{"compound": "HoAuS2", "space_group": "R-3m", "method": "HSE", "remark": "4f levels left out", "theoretical band gap [eV]": 2.67}